First-principles data

At the GGA-PBEsol level, As2 Tc1 Zr6 in P-62m shows a density of 7.60 g/cm³ and a states at Fermi level of 0.96 per eV per atom. At the GGA-PBE level, La2Ir3Al in R-3m shows a volume of 19 Å³ per atom.